{"compound": "cubic LaCu4In", "space_group": "F-43m, no. 216", "system": "neutral antisite lanthanum on the copper sublattice (La_Cu), periodic cell with 24 atoms", "method": "r²SCAN+SOC", "calculated energy gap between occupied and unoccupied states [eV]": 0.000}
{"compound": "ScRh2Si", "space_group": "I4/mmm", "system": "(100) surface, 8.2 Å film", "method": "HSE06 hybrid DFT", "density of states N(E) averaged over approximately E_F ± 0.2 eV [states/eV per atom]": 0.282}
{"compound": "monoclinic NaH2I", "space_group": "P21/m, no. 11", "system": "substitutional bromine on the iodine site (Br_I), 1 out of 8", "method": "SCAN+rVV10", "calculated largest spacing between adjacent energy levels near the Fermi level [eV]": 5.103, "calculated energy gap between occupied and unoccupied states [eV]": 5.103}
{"compound": "VRh3", "space_group": "P63/mmc", "system": "neutral Rh vacancy, 24-atom cell, V-rich", "method": "r2SCAN meta-GGA", "formation energy E_f [eV]": 1.99}